{"compound": "hydrogen interstitial (H_i) in amorphous In-Ga oxide with In:Ga = 1:5", "system": "180-atom model no. 3", "method": "DD-PBE0", "remark": "a learned potential made the glass; not checked against measurements", "(+1/-1) transition level below the conduction band minimum (most stable site for each charge state, hydride only for charge -1) [eV]": -0.41, "energy of the conduction band minimum relative to the (+1/-1) transition level, between each charge state's most favourable site [eV]": -0.23}